DFT (r2SCAN) predicts that Ca2HfO4 (calcium hafnium oxide) [Pbam] has a rms displacement along one axis (O, 0 K) of 5.4 pm, a rms displacement along one axis (O, 300 K) of 7.5 pm, a rms displacement along one axis (Ca, 0 K) of 4.5 pm, a rms displacement along one axis (Ca, 300 K) of 7.4 pm, a rms displacement along one axis (Hf, 0 K) of 2.8 pm and a rms displacement along one axis (Hf, 300 K) of 6.3 pm.
r2SCAN+U predicts that CrVO4-type vanadium(III) phosphate [Cmcm] has a rms displacement at 298 K (O, a) of 0.077 Å, a rms displacement at 298 K (O, b) of 0.074 Å and a rms displacement at 298 K (O, c) of 0.077 Å.